Computed values

We ran r²SCAN on HSE06 geometries on the vacancy-Sr pair (V_O–Sr_Hf) in monoclinic hafnia (charge +1, spin 1/2, on the O site with 3 Hf at a mean 2.08 Å, about C1 symmetry, nucleus: Hf with 7 O at 2.06 to 2.24 Å, 3.54 Å from the atom with the most spin) (remark: this charge is never the stable one) and found that its integrated spin magnetization in the atom's Voronoi volume is -0.003 electrons.
When the Sn-O pair (Sn_Ga–O_As) in ZB gallium arsenide (charge +1, spin 1/2, about C3v symmetry, nucleus: Sn with 3 As at 2.61 Å and 1 O at 2.97 Å, part of the defect and with the most spin) is calculated with DD-PBE0 on HSE06 geometries (remark: this charge is never the stable one), the integrated spin magnetization in the atom's Voronoi volume is 0.352 electrons.
When Cr on Hf's site in HfZrO4 in Pc (polar orthorhombic phase, Hf and Zr in alternate (001) planes, charge +1, spin 1/2, about C1 symmetry, nucleus: Hf with 7 O at 2.09 to 2.26 Å, 3.55 Å from the atom with the most spin) is calculated with DD-PBE0 on HSE06 geometries (remark: may be spin-contaminated), the integrated spin magnetization in the atom's Voronoi volume is 0.003 electrons.
We ran DD-PBE0 on HSE06 geometries on the Si-C pair (Si_C–C_Si) in 4H-silicon carbide (4H polytype, charge +1, spin 1/2, on the hexagonal site of C and the quasi-cubic site of Si, about Cs symmetry, nucleus: Si with 4 C at 1.88 to 1.90 Å, 4.84 Å from the atom with the most spin, mean of 2 alike) and found that its integrated spin magnetization in the atom's Voronoi volume is 0.017 electrons.